Calculated properties

Task: estimate the r2SCAN+rVV10 result for the reaction O-H* + VO(OiPr)3 → O-VO(OiPr)2* + iPrOH (first ligand exchange) on hydroxylated m-HfO₂(1̄11) (2.3 terminal OH nm⁻², 2.3 bridging OH nm⁻²) (cell cross-section 1.31 nm² parallel to the surface).
Answer: V-O bond length of the newly formed bond in the product 1.72 Å